Simulation summary

CaPrNi2O6 (P21/m)
functional: DFT-r2SCAN
bulk modulus: 183 GPa